Computed values

At the rev-vdW-DF2//r²SCAN+rVV10 level, the removal of one surface atom as SiF(g) on OH/H-terminated Si(100)-(2×1), one OH and one H per dimer with the OH all on one side of the row, with 1.7 OH per nm² replaced by F (1.18 nm² cell) (remark: not checked against measurements; an upper bound) shows a lowest-energy removal cost among the sites examined, any ligands taken off the surface of 5.69 eV.